DFT results

When Zr5Mn4Rh (P4/mmm, #123) is calculated with r²SCAN, the field gradient Vzz (Rh) is -4.23 ×10²¹ V/m² and the field gradient's asymmetry (Rh) is 0.00.